| compound | system | functional | remark | intrinsic-atomic-orbital (IAO) charge of Ga (ground state) [e] |
|---|---|---|---|---|
| amorphous Al2O3 on amorphous In3GaZn2O8 | Ga atom (bonded to 4 O at 1.81 to 1.90 Å; 4.3 Å into the amorphous In3GaZn2O8 from the interface) in a stack | HSE06 | one small model of the interface | 1.05 |
| a-HfO<sub>2</sub>-coated a-InGa<sub>3</sub>Zn<sub>2</sub>O<sub>8</sub> | Ga atom (bonded to 4 O at 1.84 to 1.87 Å; 3.9 Å into the amorphous InGa3Zn2O8 from the interface) in a stack | HSE06 | one small model of the interface | 1.08 |
| a-Al<sub>2</sub>O<sub>3</sub>-coated a-InGaZnO<sub>4</sub> | Ga atom (bonded to 4 O at 1.86 to 1.93 Å and 1 F at 1.91 Å; bonded to the added F; 0.8 Å into the amorphous InGaZnO4 from the interface) at an O vacancy with added F (charge +1; 2.3 Å into the amorphous InGaZnO4 from the interface) in a stack | HSE06 | one small model of the interface | 1.18 |
| a-SiO<sub>2</sub>/a-InGaZnO<sub>4</sub> stack (model 2) | Ga atom (bonded to 5 O at 1.83 to 2.06 Å; 4.8 Å into the amorphous InGaZnO4 from the interface) in a stack | HSE06 | one small model of the interface | 1.08 |
| Al<sub>2</sub>O<sub>3</sub>/As-terminated In<sub>0.5</sub>Ga<sub>0.5</sub>As(001) | Ga atom (bonded to 4 As at 2.47 to 2.59 Å; 2.6 Å into the In0.5Ga0.5As from the interface) in a stack | HSE06 | one small model of the interface; the alloy is an ordered stand-in | 0.08 |
| a-HfO<sub>2</sub>-coated a-InGaZn<sub>4</sub>O<sub>7</sub> | Ga atom (bonded to 3 O at 1.83 to 1.92 Å and 1 N at 1.91 Å; bonded to the added N; 0.5 Å into the amorphous InGaZn4O7 from the interface) at an O vacancy with added NH (charge 0; 1.2 Å into the amorphous InGaZn4O7 from the interface) in a stack | HSE06 | one small model of the interface | 0.90 |
| slab of GaN with SiO<sub>2</sub>-covered polar faces | Ga atom (bonded to 4 N at 1.84 to 1.97 Å; 1.8 Å from the defect's centre; 1.5 Å into the GaN from the interface at the N face (000-1) of GaN) at an N dangling bond (backed by three Ga) (charge -1; 1.0 Å into the GaN from the interface at the N face (000-1) of GaN) in a stack | HSE06 | one small model of the interface | 0.85 |
| HfO<sub>2</sub>/GaN(0001) | Ga atom (bonded to 4 N at 1.94 to 1.95 Å; 6.1 Å into the GaN from the interface at the Ga face (0001) of GaN) in a stack | HSE06 | one small model of the interface | 0.86 |
| a-HfO<sub>2</sub>-coated a-In<sub>3</sub>GaZn<sub>2</sub>O<sub>8</sub> | Ga atom (bonded to 4 O at 1.79 to 1.95 Å; 6.1 Å from the defect's centre; 1.1 Å into the amorphous In3GaZn2O8 from the interface) at an O vacancy with added H (charge +3; 0.3 Å into the amorphous HfO2 from the interface) in a stack | HSE06 | one small model of the interface; includes a wider rearrangement of the stack; atoms move off their sites; the passivant doesn't stay bonded at the defect | 1.00 |
| pseudomorphic In0.5Ga0.5As on InP(001) | Ga atom (bonded to 4 As at 2.48 Å; 2.2 Å into the In0.5Ga0.5As from the interface) in a stack | HSE06 | one small model of the interface; the alloy is an ordered stand-in | 0.11 |
| slab of Al<sub>0.25</sub>Ga<sub>0.75</sub>N with SiO<sub>2</sub>-covered polar faces | Ga atom (bonded to 1 O at 1.83 Å and 3 N at 1.99 to 2.01 Å; 0.5 Å into the Al0.25Ga0.75N from the interface at the metal face (0001) of Al0.25Ga0.75N) in a stack | HSE06 | one small model of the interface | 0.95 |
| slab of GaN with Si<sub>3</sub>N<sub>4</sub>-covered polar faces | Ga atom (bonded to 3 N at 1.86 to 1.88 Å; 0.0 Å from the defect's centre; 1.1 Å into the GaN from the interface at the Ga face (0001) of GaN) at a Ga dangling bond (backed by three N) (charge +1; 1.1 Å into the GaN from the interface at the Ga face (0001) of GaN) in a stack | HSE06 | one small model of the interface | 0.93 |